First-principles data

| crystal | symmetry | system | functional | remark | result |
|---|---|---|---|---|---|
| Al2Ga2Se3S2 | No. 8 | - | r2SCAN | - | formation enthalpy -0.71 eV per atom |
| CoGa2Al6 | No. 71 | (110) surface plane, 13.5 Å slab | HSE06 | doubtful: it includes the strain energy of another functional's geometry | E_surf 1.00 J m-2 |
| Ti2RuCoSi2 | No. 31 | (100) surface plane, 7.6 Å slab | r2SCAN | - | vacuum work function 4.43 eV |
| VMo4 | No. 12 | (010) surface plane, 8.7 Å slab | HSEsol+SOC | - | vacuum work function 4.63 eV |
| CaY2ZrP4 | No. 10 | neutral Y vacancy defect (Vac_Y) (site 2 of 2), periodic cell with 32 atoms | PBEsol | - | density of electronic states g(E) within roughly 0.4 eV on either side of the Fermi level 0.388 states/eV per atom |
| Hf2Zr2S7Se | No. 156 | Br-for-S substitution (Br_S) (site 1 of 7), substitution level 1/28 | r2SCAN+D3(BJ) | doubtful | net spin magnetic moment per cell 0.335 μB; largest atomic spin magnetic moment 0.059 μB |
| LuH3 | P-3c1 | Zr substituting for Lu, 1 in 6 | HSE06 | doubtful: the cell isn't fully relaxed | ΔE_sub 0.96 eV |
| PdAl2 | - | slab cut parallel to the (110) plane, approximately 15 Å thick | PBEsol | - | density of electronic states g(E) within roughly 0.2 eV on either side of the Fermi level 0.406 states/eV per atom |
| PdAgO2 | C2/m | (100) surface, 11.5 Å film | PBEsol | - | computed lowest direct band-gap energy E_dir 0.439 eV |
| Ba3In2O4S2 | No. 139 | (101) surface plane, 8.4 Å slab | PBEsol | - | conduction band minimum below the vacuum level 4.04 eV |
| Ga4Al2P3As3 | No. 6 | neutral interstitial P (P_i), periodic cell with 24 atoms | r2SCAN+D3(BJ) | - | computed largest energy gap near the Fermi level 0.737 eV; computed HOMO-LUMO energy gap ΔE_HL 0.000 eV |
| U2AsN2 | P-3m1 | Si substituting for As, 25% Si | HSE06 | - | net spin magnetic moment per cell 11 μB; largest atomic spin magnetic moment 1.254 μB |
| Ta4Mo3 | R3m | (11-20) surface, 6.8 Å film | r2SCAN | - | density of electronic states g(E) within roughly 0.2 eV on either side of the Fermi level 0.977 states/eV per atom |
| ZrGe2N4 | No. 160 | In-for-Ge substitution (In_Ge) (3-fold site), substitution level 1/8 | LDA | doubtful: it includes the strain energy of another functional's geometry | ΔE_sub 1.25 eV |
| Zr4Co7Ge3Si3 | No. 160 | neutral Co vacancy defect (Vac_Co) (6-fold site), periodic cell with 34 atoms | r2SCAN+rVV10 | doubtful: the average over energy may be far from the value at the Fermi level itself, and can even change the other way | density of electronic states g(E) within roughly 0.4 eV on either side of the Fermi level 0.469 states/eV per atom |
| Sn3Si5 | No. 25 | neutral F at an interstitial site (F_i), silicon-rich, 32 atoms/cell | LDA | doubtful: it includes the strain energy of another functional's geometry | E_form -2.64 eV |